First-principles data

Formula	Symmetry	System	Method	Remark	Result	experiment
AgF2H	R-3m	neutral F vacancy, 32-atom cell	r²SCAN	-	avg. 1NN radial relaxation around the defect (+ outward, − inward) -0.100 Å; largest displacement magnitude among host-lattice atoms 0.537 Å	-
Cs₂ZnP₂Se₆	P-1, no. 2	I_Se defect (site 1 of 6), 1 out of 24	PBEsol	-	total spin moment per cell 1 μ_B; maximum atom-resolved spin moment 0.211 μ_B	-
W₂TiSi₂C₅	R3m, no. 160	neutral W_Si defect (site 1 of 2), 40-site supercell	r²SCAN	-	avg. 1NN radial relaxation around the defect (+ outward, − inward) 0.077 Å; largest displacement magnitude among host-lattice atoms 0.159 Å	-
BaCa2P2	P-3m1	(10-11) surface, 14.5 Å film	LDA	-	electron affinity χ 2.17 eV	-
InGa₇P₆Sb₂	Pm, no. 6	-	r²SCAN	-	a-axis lattice constant 8.031 Å; b 4.013 Å; lattice constant c 12.02 Å	-
SrPd2In	P63/mmc	-	r2SCAN+SOC	-	density of electronic states g(E) within roughly 0.2 eV on either side of the Fermi level 0.461 states/eV per atom	-
CeCoGe₃	I4mm, no. 107	-	optPBE-vdW	-	density of electronic states g(E) within roughly 0.2 eV on either side of the Fermi level 1.285 states/eV per atom	-
Zr7P4	P-1	-	PBEsol	-	density of electronic states g(E) within roughly 0.4 eV on either side of the Fermi level 0.694 states/eV per atom	-
BaScAgS₂Se	Cmcm, no. 63	Co_Ag defect, 1 out of 6	B3LYP	doubtful	calculated largest eigenvalue gap in the neighborhood of the Fermi level 1.775 eV	-
BaAgSeF	P4/nmm, no. 129	-	HSE06	-	a-axis lattice constant 4.363 Å; lattice constant c 9.518 Å; density 6.291 g cm⁻³; mean NN distance 2.714 Å; min. internuclear distance 2.652 Å	-
Hf₂Pt₃Pd	P4mm, no. 99	(1 1 0) surface plane, 9.7-Å-thick slab	HSE06	doubtful: it includes the strain energy of another functional's geometry	specific surface energy 1.50 J/m2	-
Ca4AuZn	P4/mmm	-	MACE-MPA-0 (machine-learned potential)	without LO-TO splitting	highest phonon wavenumber at q = 0 (without LO–TO splitting) 170 1/cm	-
LiAgAl₂Se₄	I-4, no. 82	-	BEEF-vdW	-	average electron effective mass 0.20 m0	-
ScAsTe	P4/nmm, no. 129	(1 0 0) surface plane, 3.9-Å-thick slab	r²SCAN	-	electron affinity χ 4.93 eV	-
MnTeMoO₆	-	Cl_O defect (3-fold site) in a sheet, 1 out of 24	PBEsol	not the ground state; doubtful	ionization energy 5.10 eV	-
beta-Si₃N₄	-	-	r²SCAN	-	calculated largest eigenvalue gap in the neighborhood of the Fermi level 4.987 eV; calculated occupied-unoccupied gap 4.987 eV	Si3N4 (c (cubic), Fd-3m): band gap 4.8 eV